Relaxed structures from a DFT study of the gas-phase reaction Al(CH3CH(CH3)O)(CH3)2 + SiCl(OSiH3)3 → Al(CH3CH(CH3)O)(CH3)Cl + Si(CH3)(OSiH3)3; second reactant: a molecular model of a chloride, surface modeled: silica

They can include metastable forms and fragments. Learned potentials proposed many of the starting structures.

The products' complex (1 Al, 5 C, 1 Cl, 22 H, 4 O and 4 Si atoms, singlet), relaxed in ωB97X-D3(BJ):
37
pbc="F F F"
Al -0.565 0.758 -0.686
C -0.375 -3.371 -0.007
H -0.417 -3.173 -1.089
H 0.661 -3.621 0.267
H -1.01 -4.243 0.214
C -1.807 2.089 -0.035
H -1.483 2.507 0.932
H -2.813 1.659 0.102
H -1.909 2.929 -0.743
C 2.292 1.597 -2.649
H 1.348 1.768 -3.191
H 3.077 2.215 -3.113
H 2.563 0.538 -2.763
C 2.136 1.953 -1.176
H 3.092 1.769 -0.654
C 1.717 3.399 -0.949
H 1.597 3.602 0.126
H 2.471 4.09 -1.356
H 0.757 3.607 -1.451
O 1.181 1.085 -0.568
Si 1.724 -0.384 0.628
H 2.322 0.651 1.508
H 1.793 -1.576 1.564
H 2.573 -0.898 -0.478
O -0.03 -0.552 0.511
Si -0.95 -1.896 0.925
Cl -1.068 -0.282 -2.484
O -2.442 -1.426 0.506
Si -3.68 -1.754 -0.53
H -4.79 -2.351 0.256
H -4.136 -0.49 -1.149
H -3.241 -2.721 -1.564
O -0.866 -2.095 2.525
Si -0.092 -1.482 3.842
H -1.065 -1.45 4.961
H 0.381 -0.104 3.559
H 1.053 -2.348 4.207

The products' complex (1 Al, 5 C, 1 Cl, 22 H, 4 O and 4 Si atoms, singlet), relaxed in ωB97X-D3(BJ):
37
pbc="F F F"
Al -0.058 0.514 -1.481
C 1.835 2.877 0.156
H 2.319 2.52 -0.767
H 0.953 3.475 -0.117
H 2.544 3.532 0.683
C -1.039 2.088 -2.042
H -1.749 2.423 -1.268
H -0.368 2.93 -2.278
H -1.624 1.882 -2.954
C -2.937 -1.317 -2.291
H -3.53 -0.672 -1.626
H -2.569 -0.707 -3.132
H -3.594 -2.1 -2.7
C -1.772 -1.941 -1.534
H -2.166 -2.544 -0.697
C -0.886 -2.816 -2.41
H -0.041 -3.213 -1.829
H -1.463 -3.661 -2.816
H -0.477 -2.235 -3.252
O -0.991 -0.902 -0.938
Si 3.208 -0.915 1.873
H 4.681 -0.888 1.701
H 2.598 -1.769 0.825
H 2.874 -1.441 3.218
O 2.664 0.631 1.718
Si 1.367 1.468 1.238
Cl 1.688 -0.005 -2.579
O 0.495 1.977 2.501
Si 0.023 1.445 3.988
H 1.016 0.494 4.541
H -1.309 0.801 3.894
H -0.069 2.635 4.869
O 0.396 0.451 0.313
Si -0.434 -0.994 0.927
H 0.006 -2.385 0.653
H -1.848 -0.818 1.341
H 0.257 -0.819 2.269

The reactants' complex (1 Al, 5 C, 1 Cl, 22 H, 4 O and 4 Si atoms, singlet), relaxed in ωB97X-D3(BJ):
37
pbc="F F F"
Al 0.674 0.41 -0.686
C 0.07 1.941 -1.74
H 0.265 1.791 -2.816
H 0.586 2.876 -1.462
H -1.014 2.115 -1.633
C 2.534 0.169 -0.155
H 2.904 1.042 0.409
H 2.673 -0.72 0.484
H 3.202 0.051 -1.027
C 1.17 -2.955 -1.868
H 1.202 -3.379 -0.854
H 1.225 -3.779 -2.595
H 2.057 -2.315 -2.002
C -0.105 -2.146 -2.067
H -0.98 -2.805 -1.924
C -0.195 -1.498 -3.442
H -1.114 -0.901 -3.529
H 0.668 -0.832 -3.612
H -0.194 -2.264 -4.233
O -0.196 -1.136 -1.064
Si -1.425 -0.546 4.381
H -1.035 -0.222 5.774
H -2.9 -0.502 4.248
H -0.902 -1.882 4.015
O -0.727 0.608 3.424
Si -0.832 1.266 1.971
Cl -2.691 2.024 1.655
O 0.268 2.421 1.786
Si 0.473 4.016 1.422
H 0.505 4.794 2.685
H -0.639 4.489 0.566
H 1.766 4.149 0.712
O -0.492 0.177 0.785
Si -1.375 -1.328 0.435
H -2.518 -1.361 -0.516
H -0.742 -2.634 0.756
H -2.167 -1.135 1.717
